First-principles data

1. SnPbSi<sub>4</sub>Ge<sub>6</sub> (C2, #5): hybrid DFT (HSE06) (remark: doubtful: it includes the strain energy of another functional's geometry) ΔH<sub>mix</sub> relative to SnSi<sub>2</sub>Ge<sub>3</sub> (C2221) and PbSi<sub>2</sub>Ge<sub>3</sub> (C2221) 0.781 meV atom⁻¹